Simulation summary

compound  space group  case  theory  remark  result
Ba2SrHfTi2O9  Cmmm  -1% biaxial strain in the (001) plane  PBE  -  volume 13.2 Å3/atom
Au1 Bi1 Se4  P2/m  -  PBE  doubtful: it includes the strain energy of another functional's geometry  formation energy from the elements -0.13 eV atom⁻¹
Ba2 O6 Sn1 Zr1  Fm-3m  -  PBE  -  lowest optical-branch frequency at the BZ center (negative for an imaginary mode) 68.11 cm⁻¹; mean high-frequency relative permittivity 4.632; orientationally averaged refractive index in the long-wavelength limit 2.152; birefringence (n_e − n_o) 0.000
B1-MoN  Fm-3m  -  WC  -  electronic density of states near the Fermi level (within about 0.2 eV) 0.805 states/eV per atom; Fermi velocity averaged over the Fermi surface 6.374 10⁵ m/s
Cs1 F6 Hf1 K1  P3m1  -  HSE06@PBE  -  calculated minimum direct band gap 9.550 eV
HfZrN2  P-6m2  -  WC  -  electronic density of states near the Fermi level (within about 0.2 eV) 0.259 states/eV per atom; Fermi velocity averaged over the Fermi surface 4.795 10⁵ m/s
Ge1 O6 Si2  C222  uniaxial strain ε = +2% along [010]  PBEsol  -  longest Ge bond length in the first coordination shell 1.736 Å; mean strain normal to the load axis -0.652 %
Al4 Mg1 O8 Zn1  F-43m  -  PBEsol  -  volumetric mass density 4.067 g/cm^3; mean distance to the closest neighbouring atom 1.923 Å; lattice parameter along the a axis 8.102 Å; mean bond length between the Zn site and its 4 nearest neighbours 1.951 Å